First-principles data

Formula & System & Method & Remark & Kohn-Sham eigenvalue of the occupied H state minus E$_{CBM}$ (q = -1) [eV] \\
\hline
hydrogen interstitial (H_i) in amorphous In-Sn oxide with In:Sn = 5:1 & averaged over sites & DD-PBE0 & a learned potential made the glass; leaves out levels buried in the valence band, so may be too shallow & -2.07 \\
hydrogen interstitial (H_i) in amorphous In-Nb oxide with In:Nb = 5:1 & averaged over sites & HSE06 (relaxed in HSE06) & a learned potential made the glass; probably too shallow; leaves out levels buried in the valence band, so may be too shallow & -2.41 \\
hydrogen interstitial (H_i) in amorphous In-W oxide with In:W = 14:1 & averaged over sites & HISS & a learned potential made the glass; leaves out levels buried in the valence band, so may be too shallow & -2.67 \\